formula & space group & functional & result \\
\hline
Pd2AuZn6 & P-62m & MACE-MPA-0 (machine-learned potential) & C$_{44}$ 19.00 GPa; polycrystalline Poisson's ratio ν (Hill average) 0.397; longitudinal acoustic velocity (polycrystalline average) 3.680 km s⁻¹; polycrystalline transverse sound velocity 1.524 km s⁻¹; Debye temperature derived from elastic moduli 206.4 K \\
MgS$_3$Si & R$\bar{3}$ & PET-OMat-S+D3(BJ) (machine-learned potential) & C$_{44}$ 41.47 GPa; polycrystalline Poisson's ratio ν (Hill average) 0.271 \\